Computed values

* Ni(iPr-dad)2 adsorbed on Ni/Si-terminated NiSi(010) (axes b < a < c), iPr-dad: 1,4-diisopropyl-1,4-diazabutadiene: detailed balance with unit sticking on optB88-vdW//rev-vdW-DF2 (remark: the same calculation in rev-vdW-DF2 missed its lab check on binding energies) log10 of the desorption rate constant in s⁻¹ (200 °C) -14.7, log10 of the desorption rate constant in s⁻¹ (300 °C) -8.5, log10 of the desorption rate constant in s⁻¹ (400 °C) -4.1
* p(2×1)-O/W(110) (0.5 ML, threefold hollow), C atom (in C2H5S; bonded to 2 H, C and S) of reacted EtSH (split into C2H5S (on W) and H (on W)), adsorbate coverage of 0.88 per nm²: r2SCAN ΔSCF on r2SCAN+rVV10 geometries (remark: not checked against measurements; other products may be lower) core-level C 1s binding-energy shift (relative to C bonded to 2 H, C and S in gaseous EtSH, after adding the adsorbate-free surface's work function) -1.74 eV, initial-state part of the C 1s shift (relative to C bonded to 2 H, C and S in gaseous EtSH, after adding the adsorbate-free surface's work function) 1.25 eV, final-state (screening) part of the C 1s shift (relative to C bonded to 2 H, C and S in gaseous EtSH, after adding the adsorbate-free surface's work function) -2.99 eV